isoferroplatinum (FePt3) by WC (remark: not the ground state) -> net moment 1.08 μB per atom [measured: FePt3 (disordered, Fm-3m): saturation moment per atom 1 μB (disordered by plastic deformation, 24.9 at.% Fe)]
ordered In0.4Ga0.2Al0.4P (Cm, #8) by DFT-PBEsol -> energy of formation -0.38 eV per atom